compound	symmetry	system	method	remark	result
reaction Hf(NH3)Cp2Cl* → Hf(HCl)(NH2)Cp2* on Hf/N-terminated HfN(100)	-	-	harmonic transition-state theory on RPBE//rev-vdW-DF2	only an estimate, as no saddle converged; a reactant or product has no intact minimum	log10 k_fwd (s⁻¹) at 200 °C -8.1; log10 k_fwd (s⁻¹) at 300 °C -4.2; log10 k_fwd (s⁻¹) at 400 °C -1.5
a-SiCN:H with 21 at.% H (modeled as Si46N32C26H28)	-	reaction Si-H + HBr → Si-Br + H2 of one molecule with one Si-H bond, one low-product-energy Si–H bond of 1.49 Å, attacked Si with 1 H, 2 N and 1 C neighbours, leaving H with 1 Si neighbours	r²SCAN+rVV10	this method missed its lab check on reaction energies; the glass is a bond-switching model; this glass's gap and easiest reactions may be those of defects	final-state energy relative to the free reactant molecule and pristine glass (by-product in the gas phase, negative if exoergic) -1.18 eV
α-cristobalite SiO2(101) with 4.9 single silanols per nm²	-	O atom (in C4H13MoN2O; bonded to H and Mo; accepting 2 H bonds from O) of the adsorbed product of the step O-Mo(NMe2)3* + H2O → O-Mo(NMe2)2(OH)* + HNMe2 (earlier: Mo(NMe2)4 binds at O-H and loses NMe2 as HNMe2), coverage 0.61 per nm²	r²SCAN+rVV10	not fully relaxed in its magnetic state; the product may have lower forms	O–H bond length 0.96 Å; O–Mo bond length 2.00 Å; shortest accepted hydrogen-bond distance r(H···A) with O as donor 1.64 Å; perpendicular height above the outermost heavy atom of the adsorbate-free substrate 1.5 Å
first transition state in the aqueous cleavage of the Si-O bond of Si(OH)3-OB(OH)3⁻ (a cluster model of borosilicate glass) by HF with H3PO4	-	3 further explicit waters, etchant at 1 mol/L, its parts already together, associative path; at this point: Si-F forms	ωB97M-V/SMD//B3LYP-D4	-	WBI(Si–O_leaving) 0.75; intrinsic atomic orbital (IAO) charge on the Si center 1.90 e; IAO partial charge of the leaving oxygen atom -0.89 e; WBI of the forming Si–F bond 0.23
freestanding (100)-oriented film of rocksalt ZnO (Fm-3m, 8 cation layers thick)	-	2×2 lateral supercell (A = 36 Å²), top and bottom surfaces each carrying 2 HF	r²SCAN+rVV10	not checked against measurements	effective coordination number in cation layer 1 from the surface, averaged over both faces 4.0; effective coordination number in cation layer 2 from the surface, averaged over both faces 5.8; effective coordination number in cation layer 3 from the surface, averaged over both faces 6.0; effective coordination number in cation layer 4 from the surface, averaged over both faces 6.0
W2C (tungsten semicarbide)	P-31m	manganese incorporated on the carbon sublattice, lowest of the nonequivalent sites, elemental-reference or zero-vacancy-energy bounds for the rich limits, equilibrium with other compounds disregarded	r2SCAN	not checked against measurements	solution energy of Mn under W-rich conditions, relative to bulk Mn 3.82 eV; solution energy of Mn under C-rich conditions, relative to bulk Mn 3.90 eV
reactant complex of the gas-phase reaction MoO2(acac)2 + cyclo[NHSiH2NHSiH2] → MoO2(cyclo[NSiH2NHSiH2])(acac) + Hacac	-	singlet; second reactant: a molecular model of a silazane ring of two Si; surface modeled: silicon nitride; Hacac: acetylacetone (enol), acac: acetylacetonate	PW6B95-D3(BJ)//ωB97X-D3(BJ)	not checked against measurements; a structure keeps a stray imaginary mode	H − H(separated reactants) at 298 K -35.7 kJ mol⁻¹
bare anatase TiO2(101)	-	surface Ti atom (bonded to 5 O, and to F of the adsorbate; 0.8 Å below the adsorbate-free surface's top heavy atom) beside intact adsorbed hexafluoroacetylacetone (enol), coverage 0.86 per nm²	r²SCAN ΔSCF on r²SCAN+rVV10 geometries	its lab check passed, but had no case like this; its calibration, in a metal, may not carry over; at best metastable, as a reacted form is lower; less sure, as electrons probably drifted into a level that the hole pulls down; less sure for a transition metal in a compound	BE(Ti 2p3/2) relative to E_vac of the surface prior to adsorption (single-line experimental calibration) 463.19 eV
(001)-oriented anatase TiO2/GeO2 superlattice	-	repeated bilayers of 5 and 1 cation planes, free of stress, I-4m2 symmetry, axes follow the ideal anatase cell, labeled so that a ≤ b	LDA	the same calculation in r2SCAN+rVV10 missed its lab check	soft-mode wavenumber along a 255 1/cm; soft-mode frequency along the b axis 255 1/cm; soft-mode frequency along the c axis 388 1/cm; fraction of the a-axis ionic permittivity due to the soft mode 0.50; soft-mode share of the b-axis lattice permittivity 0.50; relative weight of the soft mode in the phonon part of the permittivity (E ∥ c) 0.22
zircon (ZrSiO4)	-	point defect Cu_Si	r2SCAN	-	distance between Cu and its nearest neighbor O in the -1 charge state 1.80 Å; Δr(Cu) from the lattice site, q = -1 0.01 Å; distance between Cu and its nearest neighbor O in the -2 charge state 1.84 Å; Δr(Cu) from the lattice site, q = -2 0.04 Å; distance between Cu and its nearest neighbor O in the -3 charge state 1.87 Å; Δr(Cu) from the lattice site, q = -3 0.06 Å
α-GaN	-	Ge_Ga-F_N associate, charge +1, Cs symmetry, atom: the defect's F, with 3 Ga as neighbours	RPBE at r²SCAN's lattice	-	highest single-atom vibrational wavenumber with all other atoms frozen 337 1/cm
4H-SiC (P63mc) with Be on 2.78% of the Si sites (1.3×10²¹ cm⁻³)	-	periodic array of neutral dopants, site beside 4 C (hexagonal), at the undoped r2SCAN lattice, site symmetry 3m, no spin-orbit coupling	HSE06 on r²SCAN geometries	not checked against measurements; another form is close in energy, and other methods may prefer it; its carriers are neither clearly free nor bound	dopant-induced shift of the lowest split conduction-band-edge level in the minority spin channel 0.105 eV; minority-spin spectral weight of the lowest CBM sublevel 85 %; ΔE_CBM (doped − undoped, 2nd-lowest sublevel, minority spin) 0.304 eV; spectral weight of the second-lowest minority-spin level derived from the conduction-band edge 14 %